Simulation summary

compound & symmetry & case & functional & calculated gap at face [eV] \\
\hline
trigonal As2 Sr1 Zn2 & P-3m1 & (10-11) surface, terminated by Zn over As & DFT-r2SCAN & 0.72 \\
tetragonal Cu2 O2 Sr1 & I4$_{1}$/amd & (001) surface, terminated by a half layer of SrO$_{2}$ over 2 Cu & DFT-r2SCAN & 1.50 \\
marcasite-type FeSe2 & Pnnm & (100) surface, ending in Se over Fe & DFT-r2SCAN & 0.00 \\
monoclinic Ge2 O5 Sr1 & C2/c & (011) surface, terminated by O over O, O and SrO & DFT-r2SCAN & 2.96 \\